Computed values

crystal & symmetry & case & theory & remark & result \\
\hline
CsCl-type RhIn & Pm$\bar{3}$m & substitutional Ge impurity at the In site (Ge$_{\mathrm{In}}$), substituted fraction x = 1/16 & r²SCAN+rVV10 & doubtful: it includes the strain energy of another functional's geometry & energy of substitution 0.69 eV \\
AuIn6Bi2 & P2/m & - & DFT (PBEsol) & - & ΔE$_{f}$ -0.02 eV per atom \\
monoclinic SiWO$_{5}$ & C2/c & substitutional Fe impurity at the Si site (Fe$_{\mathrm{Si}}$), substituted fraction x = 1/4 & HISS & - & calculated width of the largest electronic gap close to E$_{F}$ 2.214 eV; calculated gap between the highest occupied and lowest unoccupied levels 2.214 eV; total spin magnetic moment of the cell 4 Bohr magnetons; largest on-site spin moment 3.339 Bohr magnetons \\
ReO3 & P6/mmm & (10-10) surface, 6.2 Å film & HSE12s+SOC & - & DOS within ~0.2 eV of E$_{F}$ 0.164 states/eV per atom \\
W4S6TeSe & Pm & - & DFT (r2SCAN) & doubtful: it includes the strain energy of another functional's geometry & ΔE$_{f}$ -0.74 eV per atom \\
orthorhombic Ti$_{4}$C$_{3}$O & Cmmm & neutral vacancy on the C sublattice (V$_{\mathrm{C}}$) (site 2 of 2), calculated in a cell of 32 atoms & r²SCAN+D3(BJ)-ATM & - & DOS within ~0.4 eV of E$_{F}$ 0.323 states/eV per atom \\
In5AsSb4 & C2/m & neutral Sb vacancy (site 2 of 2), 30-atom cell & DFT (r2SCAN) & - & DOS within ~0.4 eV of E$_{F}$ 0.477 states/eV per atom \\
monoclinic ScZr$_{2}$Au$_{6}$ & C2/m & (100) facet, 8.6 Å thick film & hybrid DFT (HSE06) & - & electron work function 3.71 eV \\